First-principles data

Compound & Space group & Case & Method & Remark & Near-Fermi-level density of states (DOS, window half-width ≈ 0.4 eV) [states/eV per atom] \\
\hline
HfNbTi2O8 & Pmm2 & F substituting for O (site 8 of 8), 1 in 16 & r²SCAN+D3(BJ) & - & 0.292 \\
Nb6InS8 & P3 & neutral S interstitial, 30-atom cell & r²SCAN & doubtful: the average over energy may be far from the value at the Fermi level itself, and can even change the other way & 0.221 \\